Simulation summary

monoclinic HfO2 in P2_1/c, no. 14, hydrogen-indium pair (H_i–In_Hf), charge -1, spin 1/2, about C1 symmetry, nucleus: Hf with 7 O at 2.10 to 2.24 Å and 1 H at 2.38 Å, with the most spin by HSE (remark: hardly checked against measurements for such a metal; this charge is never the stable one; the orbital term is left out, and may be large; the isotropic part lacks core polarization) => principal ¹⁷⁷Hf hyperfine value (smallest in size) -0.47 MHz, principal ¹⁷⁷Hf hyperfine value (middle in size) -18.2 MHz, principal ¹⁷⁷Hf hyperfine value (largest in size) -26.8 MHz